Crystal, Symmetry, Theory, Result
Cu2PS5, P1, r²SCAN+rVV10, conduction-band effective mass along the [10−1] axis 0.50 m_e; electron effective mass along a direction 24° from [111] 2.3 m_e; effective mass of electrons at an angle of 13° to the crystallographic b axis 4.1 m_e
CsTaCl6, C2/c, r²SCAN+rVV10, electron effective mass along b 3.9 m_e; me* (2° from c*) 4.0 m_e; effective electron mass at 2° to the a direction 5.9 m_e
Mn2PbK3F9, P-3m1, r²SCAN+U, me* (∥ ab) 1.5 m_e; me*[001] 4.7 m_e
CsNaBi, P-1, r²SCAN+rVV10, electron effective mass along a direction 15° from [110] 0.18 m_e; electron effective mass along a direction 6° from [1−11] 0.23 m_e; electron effective mass along a direction 9° from [1−1−1] 0.31 m_e